DFT results

BaSrAu₂In₂ (P3̄m1) by DFT-r2SCAN => calculated bandgap energy 0.0 eV